DFT results

| formula | space group | system | functional | remark | result |
|---|---|---|---|---|---|
| cubic AlSb (aluminum antimonide) | F-43m, no. 216 | glide on (111) with slip vector 1/2[1-10], in the shuffle set | PBEsol on r2SCAN geometries | not checked against measurements | γ<sub>us</sub> (normal and lateral relaxation) 733 mJ/m² |
| freestanding GaN thin film with (10-10) orientation and 6 cation layers derived from the wurtzite structure (P63mc) | - | 2×1 cell, with 2 NH3 taken up on each face per 33 Å² cell | r2SCAN+rVV10 | not checked against measurements | mean cation–anion bond length in cation layer 1 (numbered from the surface, average of the two faces) 1.940 Å; mean cation–anion bond length in cation layer 2 (numbered from the surface, average of the two faces) 1.948 Å; mean cation–anion bond length in cation layer 3 (numbered from the surface, average of the two faces) 1.948 Å |
| gas-phase ion-pair formation e⁻ + GeMe3(OMe) → GeMe2(OMe)⁺ + CH3⁻ + e⁻ | - | - | ωB97M-V//ωB97X-D3(BJ) | not checked against measurements | minimum energy thermochemically required for the reaction at 0 K 9.65 eV |
| reaction Ni(EtCp)* → Ni(cyclo[C(CHCH3)CHCHCHCH])* + H* on Si-terminated NiSi2(111) | - | - | RPBE//rev-vdW-DF2 | this method puts whole depositions too far uphill; a bond is so stretched that an adsorbate may be little more than its pieces | Δ<sub>r</sub>E for separately adsorbed species 0.06 eV |
| MoOCl3 adsorbed on Si-terminated Mo5Si3(110) | - | - | rev-vdW-DF2 | this method missed its lab check; a bond is so stretched that an adsorbate may be little more than its pieces | E<sub>ads</sub> (negative if bound) -3.43 eV; formation energy referenced to solid Mo and gas-phase HCl, H<sub>2</sub>O and H<sub>2</sub> -3.85 eV |
| beta-Ga2O3 | C2/m | C on O's site next to F on O's site, charge 0, spin 1/2, on the O site with 3 Ga at a mean 1.91 Å and the O site with 3 Ga at a mean 1.87 Å, about C1 symmetry, nucleus: C with 3 Ga at 1.87 to 1.89 Å, part of the defect and with the most spin | PBEsol on HSE06 geometries | this charge is never the stable one | A<sub>iso</sub>(¹³C) 69.2 MHz; axial component b of the carbon-13 hyperfine tensor (A∥ = a + 2b) 66.4 MHz; net spin within the atom's Voronoi cell 0.765 electrons |
| amorphous Ta2O5 with 4.7 OH per nm² | - | reaction Ru(tmm)(CO)3 → Ru(tmm)(CO)2* + CO (Ru(tmm)(CO)3 = tricarbonyl(trimethylenemethane)ruthenium) at a full inhibitor layer of ethanol (bound by EtOH + OH* → C2H5O* + H2O; 4.7 per nm²), 1.27 nm² cell, gas at 10 Pa | transition-state theory on r2SCAN+rVV10 | not checked against measurements; a surface atom is drawn up, over an unknown barrier; from a constrained structure, not a true saddle; one patch of a glass that a learned potential made; the final products' energy is unknown; the slab has a lower form; with estimated vibrations | log10 of the site-normalized net reaction rate in s⁻¹ at 150 °C, with competing channels neglected -38.8; log10 of the site-normalized net reaction rate in s⁻¹ at 250 °C, with competing channels neglected -31.6; log10 of the site-normalized net reaction rate in s⁻¹ at 350 °C, with competing channels neglected -26.6 |
| α-quartz silicon dioxide | - | pair made of a C substitutional on Si and a N substitutional on O, charge -1 | r2SCAN | such values missed their lab check | initial-state chemical shift of the oxygen 1s binding energy for one atom 3.4 Å from the centre of the defect, referenced to the perfect lattice -1.15 eV; initial-state chemical shift of the oxygen 1s binding energy for one atom 3.5 Å from the centre of the defect, referenced to the perfect lattice -0.87 eV; initial-state chemical shift of the oxygen 1s binding energy for one atom 3.6 Å from the centre of the defect, referenced to the perfect lattice -0.76 eV; initial-state chemical shift of the oxygen 1s binding energy for one atom 3.8 Å from the centre of the defect, referenced to the perfect lattice -0.75 eV |